First-principles data

YSI (Pmmn)
functional: r²SCAN+D3(BJ)-ATM+SOC
remark: doubtful: it includes the strain energy of another functional's geometry
E_form: -2.26 eV per atom

Pd5V4 (I4/mmm)
functional: r²SCAN+SOC
remark: doubtful: it includes the strain energy of another functional's geometry
E_form: -0.18 eV per atom

Hg4Sn2SiGeAs8 (Amm2)
functional: PET-MAD-S 1.6 (machine-learned potential)
E_form: -0.01 eV per atom

SeTeW (Pmmn), freestanding sheet, layer number N = 1
functional: hybrid DFT (HSE06)
remark: doubtful: it includes the strain energy of another functional's geometry
E_form: -0.36 eV per atom

Al3Ga3In2N8 (R3m)
functional: DFT (PBEsol)
E_form: -0.44 eV per atom

B2C2Ca (I4/mcm)
functional: RPA@r²SCAN
E_form: -0.41 eV per atom

Sc5SiTe4 (I4/m)
functional: DFT (r2SCAN)
E_form: -1.26 eV per atom

Sr4Ca4MgAg3 (P1)
functional: DFT (PBEsol)
E_form: -0.15 eV per atom